bare Cu(111) surface, bis(ethylcyclopentadienyl)ruthenium adsorbed on a full inhibitor layer of 1,3-dimethylimidazol-2-ylidene (bound by IMe → C5H7N2* + ½ H2; 3.4 per nm²), less one molecule per cell,, 1.48 nm² supercell; r2SCAN+rVV10; nearest-neighbour distance from the molecule's Ru to inhibitor H: 3.06 Å; z-position of the precursor Ru relative to the top heavy atom of the undisturbed layer: 1.7 Å; net QTAIM (Bader) charge of the adsorbed species: 0.00 e